Calculated properties

According to LAK ΔSCF on r2SCAN geometries, the metal atom (of those within 4 Å) whose 1s level changes most at interstitial H (charge +1) in amorphous In-Ga oxide (In:Ga = 2:1) (remark: not checked against measurements; a learned potential made the glass; some sites include a lasting rearrangement of the glass) has a scatter (1σ) of the core-level In 3d binding-energy shift (over 6 sites where that is In) of 0.24 eV.
At the HSE06 ΔSCF on r2SCAN geometries level, the nearest metal to an H on metal at an O vacancy holding one H (charge +1) in a-In–Ga–Zn–O with cation ratio In:Ga:Zn = 4:2:3 (remark: not checked against measurements; a learned potential made the glass) shows a scatter (1σ) of the core-level In 3d binding-energy shift (over 7 sites where that is In) of 0.36 eV.
According to r2SCAN ΔSCF, the metal atom (of those within 4 Å) whose 1s level changes most at an O vacancy (charge +2) in a-In–Ga–Zn–O with cation ratio In:Ga:Zn = 5:1:6 (remark: not checked against measurements; a learned potential made the glass; some sites aren't minima in HSE06; some sites include a lasting rearrangement of the glass) has a scatter (1σ) of the core-level In 3d binding-energy shift (over 8 sites where that is In) of 0.20 eV.
According to r2SCAN ΔSCF, the nearest metal to an H on metal at interstitial H (charge -1) in amorphous In-Ga-Zn oxide (In:Ga:Zn = 10:1:1) (remark: not checked against measurements; a learned potential made the glass; some sites include a lasting rearrangement of the glass; most sites probably have a lower form) has a scatter (1σ) of the core-level In 3d binding-energy shift (over 14 sites where that is In) of 0.23 eV.